Simulation summary

Task: estimate the PW6B95-D3(BJ)//ωB97X-D3(BJ) result for the ligand redistribution WCl5(g) + Al(C2H5)3(g) → W(C2H5)Cl4(g) + Al(C2H5)2Cl(g) (remark: not checked against measurements; strong spin-orbit coupling is left out).
Answer: ΔH_r(T = 298 K) -96.1 kJ/mol

Task: estimate the r²SCAN-D4//ωB97X-D3(BJ) result for the gas-phase reaction MoO2(CH3O)Br + CH3OH → MoO2(CH3O)2 + HBr (remark: the same calculation in ωB97M-V missed its lab check on transition metals' reaction enthalpies).
Answer: ΔH_r(T = 298 K) 17.7 kJ/mol

Task: estimate the PW6B95-D3(BJ)//ωB97X-D3(BJ) result for the gas-phase ligand exchange PtH(MeCp)(CH3)2 + AlH3 → PtH2(MeCp)(CH3) + AlH2(CH3) (remark: not checked against measurements).
Answer: ΔH_r(T = 298 K) -64.3 kJ/mol

Q: What does ωB97M-V//ωB97X-D3(BJ) give for the gas-phase addition of SiH2Cl2 to Ta((CH3)3CN)(N(CH3)2)3 giving Ta(SiH2ClNC(CH3)3)(N(CH3)2)3Cl (remark: not checked against measurements)?
A: The ΔH_r(T = 298 K) is -111.5 kJ/mol, the reaction Gibbs energy Δ_rG at 100 °C and 1 bar is -35.3 kJ/mol, the reaction Gibbs energy Δ_rG at 200 °C and 1 bar is -15.2 kJ/mol, the reaction Gibbs energy Δ_rG at 300 °C and 1 bar is 4.6 kJ/mol and the reaction Gibbs energy Δ_rG at 400 °C and 1 bar is 24.2 kJ/mol.

Q: What does PW6B95-D3(BJ)//ωB97X-D3(BJ) give for the gas-phase reaction SiCl3OH + H2O → SiCl2(OH)2 + HCl?
A: The ΔH_r(T = 298 K) is -20.2 kJ/mol.

Q: What does ωB97M-V//ωB97X-D3(BJ) give for the gas-phase protolysis NbF5 + CH3SH → Nb(CH3S)F4 + HF (remark: this method missed its lab check on transition metals' reaction enthalpies)?
A: The ΔH_r(T = 298 K) is 58.7 kJ/mol, the reaction Gibbs energy Δ_rG at 100 °C and 1 bar is 63.5 kJ/mol, the reaction Gibbs energy Δ_rG at 200 °C and 1 bar is 64.8 kJ/mol, the reaction Gibbs energy Δ_rG at 300 °C and 1 bar is 66.0 kJ/mol and the reaction Gibbs energy Δ_rG at 400 °C and 1 bar is 67.1 kJ/mol.

Task: estimate the r²SCAN-D4//ωB97X-D3(BJ) result for the gas-phase protolysis Ti(NH2)Cl3 + NH3 → Ti(NH2)2Cl2 + HCl (remark: the same calculation in ωB97M-V missed its lab check on transition metals' reaction enthalpies).
Answer: ΔH_r(T = 298 K) 71.6 kJ/mol

Task: estimate the PBE0-D3(BJ)//ωB97X-D3(BJ) result for the gas-phase reaction Zr(NH2)Cl3 + NH3 → Zr(NH2)2Cl2 + HCl (remark: the same calculation in ωB97M-V missed its lab check on transition metals' reaction enthalpies).
Answer: ΔH_r(T = 298 K) 86.1 kJ/mol

Task: estimate the CCSD(T)//ωB97X-D3(BJ) result for the gas-phase addition VOCl3 + SiH2Cl2 → V(SiH2ClO)Cl4 (remark: not checked against measurements).
Answer: ΔH_r(T = 298 K) 80.5 kJ/mol

Q: What does PW6B95-D3(BJ)//ωB97X-D3(BJ) give for the gas-phase oxidative-addition pathway from Mo(CH2CHCHCH2)2 + CH4 to MoH(CH2CHCHCH2)2(CH3) (remark: the same calculation in ωB97M-V missed its lab check on transition metals' reaction enthalpies)?
A: The ΔH_r(T = 298 K) is -14.8 kJ/mol.

Task: estimate the ωB97M-V//ωB97X-D3(BJ) result for the insertion TaF5(g) + SiHCl(g) → Ta(SiHClF)F4(g) (remark: this method missed its lab check on transition metals' reaction enthalpies).
Answer: ΔH_r(T = 298 K) -135.1 kJ/mol, reaction Gibbs energy Δ_rG at 100 °C and 1 bar -79.0 kJ/mol, reaction Gibbs energy Δ_rG at 200 °C and 1 bar -63.1 kJ/mol, reaction Gibbs energy Δ_rG at 300 °C and 1 bar -47.3 kJ/mol and reaction Gibbs energy Δ_rG at 400 °C and 1 bar -31.5 kJ/mol

Q: What does CCSD(T)//ωB97X-D3(BJ) give for the gas-phase reaction Ta(NH2)2I3 + NH3 → Ta(NH2)3I2 + HI (remark: the same calculation in ωB97M-V missed its lab check on transition metals' reaction enthalpies)?
A: The ΔH_r(T = 298 K) is 40.8 kJ/mol.